{"formula": "Pt2Ga2Al", "sg": "P-3m1", "case": "(11-20) surface, 12.7 Å film", "xc": "rev-vdW-DF2", "work function [eV]": 5.00}
{"formula": "SrMgPd2Ga", "sg": "I-4m2", "xc": "HSEsol", "density of states within about 0.4 eV of the Fermi level [states/eV per atom]": 0.388}
{"formula": "rhombohedral Mn3Ge2 (manganese germanide)", "sg": "No. 166", "xc": "PET-OMat-S (machine-learned potential)", "volume [Å³ per atom]": 13.8}
{"formula": "tetragonal ZrNi2Si2 (zirconium nickel silicide)", "sg": "No. 139", "case": "(100) surface, film thickness 9.3 Å", "xc": "vdW-DF-cx", "remark": "doubtful: it includes the strain energy of another functional's geometry", "surface energy [J/m²]": 2.72}
{"formula": "monoclinic Al2SnWO8 (aluminum tin tungsten oxide)", "sg": "No. 8", "case": "neutral Al interstitial, 36-atom supercell", "xc": "EV93", "net spin moment of the cell [μB]": 1.001, "largest spin moment on one atom [μB]": 0.426}
{"formula": "tetragonal Ca2Ni3CuGa4 intermetallic", "sg": "No. 115", "case": "neutral Cu antisite on the Ni site (5-fold site), 30-atom supercell", "xc": "HSE06", "density of states within about 0.4 eV of the Fermi level [states/eV per atom]": 0.410}
{"formula": "trigonal Sr2Mg6Sn3 intermetallic", "sg": "No. 157", "xc": "HSE06", "density of states within about 0.4 eV of the Fermi level [states/eV per atom]": 0.269}
{"formula": "tetragonal MgZn2Se3 (magnesium zinc selenide)", "sg": "No. 119", "case": "neutral Cu at an interstitial site, 30-atom supercell", "xc": "r2SCAN", "largest shift of a host atom [Å]": 0.102}
{"formula": "SrPdF6", "sg": "R-3m", "xc": "r2SCAN", "energy of formation [eV per atom]": -2.57}
{"formula": "tetragonal Pd3AuZn4 intermetallic", "sg": "No. 123", "case": "(110) surface, film thickness 6.1 Å", "xc": "HSE06", "density of states within about 0.2 eV of the Fermi level [states/eV per atom]": 0.265}
{"formula": "triclinic W4Mo4CoNi intermetallic", "sg": "No. 1", "xc": "EAM (force field)", "transverse speed of sound in a polycrystal [km/s]": 2.813, "elastic Debye temperature [K]": 377.7}
{"formula": "tetragonal Ru2CoNi2Al5 intermetallic", "sg": "No. 99", "xc": "rev-vdW-DF2", "remark": "doubtful: it includes the strain energy of another functional's geometry", "energy of formation [eV per atom]": -0.67}